formula & system & theory & remark & result \\
\hline
clean Cu(111) & reaction SiH2I2 → SiHI2* + H* at a full inhibitor layer of butanethiol (bound by BuSH → C4H9S* + ½ H2; 6.1 per nm²), cell footprint 1.48 nm² & r2SCAN+rVV10 & not checked against measurements; a higher saddle may lie on the way; an unconfirmed saddle; other bonds change too; the inhibitors move aside, over an unknown barrier & transition-state energy (relative to the separated reactants) 2.05 eV; activation barrier (from the adsorbed state) 2.34 eV; shift of the transition-state energy by the inhibitor (inhibited less uninhibited surface, each at its best site) 3.30 eV \\
GaMe3 adsorbed on α-quartz SiO2(0001) with 9.7 geminal silanols per nm² & intact molecule, surface coverage 0.70 nm^-2 & RPA@PBEsol//r2SCAN+rVV10 & not checked against measurements & adsorption energy (negative if bound) -0.46 eV \\